Within GGA-PBE, the zirconium titanium niobium silicide ZrTi2NbSi8 (Pm) (uniaxially strained by +2% along [100]) is found to have a DOS within ~0.4 eV of EF of 0.372 states/eV per atom, a total energy per atom referenced to zero strain of 3.521 meV per atom and an applied uniaxial stress (σ > 0 for tension) of 3.701 GPa.

Hg2Zn3SeTe4 (Imm2) (+1.5% (001) biaxial strain) was studied in GGA-PBE (remark: doubtful), where its total energy per atom referenced to zero strain equals 1.881 meV per atom.

Within GGA-PBEsol, NaLaRu2O6 (P4/mmm) (on the lattice of NaLaSn2O6) is found to have a net magnetization of 0.34 μB/atom.

Within GGA-PBEsol, the scandium aluminum nitride ScAlN2 (Imma) is found to have an E_form of -1.62 eV/atom.